{"formula": "U5C2OS2", "sg": "R3m", "xc": "r2SCAN", "remark": "the crystal is unstable", "−ΔE for reaction with Fe(s) [eV/atom]": 1.06}
{"formula": "U5C2S2", "sg": "R-3m", "xc": "r2SCAN", "remark": "the crystal is unstable", "−ΔE for reaction with Fe(s) [eV/atom]": 0.07}
{"formula": "U3Ni2P2", "sg": "C2/m", "xc": "r2SCAN", "remark": "the crystal is unstable", "−ΔE for reaction with Fe(s) [eV/atom]": 0.17}
{"formula": "CrU2N3", "sg": "Immm", "xc": "r2SCAN", "−ΔE for reaction with Fe(s) [eV/atom]": 0.00, "first-step iron uptake by weight of starting material [%]": 0.0}
{"formula": "U5C3S2", "sg": "R-3m", "xc": "r2SCAN", "−ΔE for reaction with Fe(s) [eV/atom]": 0.05, "first-step iron uptake by weight of starting material [%]": 2.2}
{"formula": "U3CS2", "sg": "P-3m1", "xc": "r2SCAN", "−ΔE for reaction with Fe(s) [eV/atom]": 0.00, "first-step iron uptake by weight of starting material [%]": 0.0}
{"formula": "U10C2S3", "sg": "P-3m1", "xc": "r2SCAN", "−ΔE for reaction with Fe(s) [eV/atom]": 0.00, "first-step iron uptake by weight of starting material [%]": 0.0}
{"formula": "ordered UAs0.5P0.5", "sg": "R-3m", "xc": "r2SCAN", "−ΔE for reaction with Fe(s) [eV/atom]": 0.00, "first-step iron uptake by weight of starting material [%]": 0.0}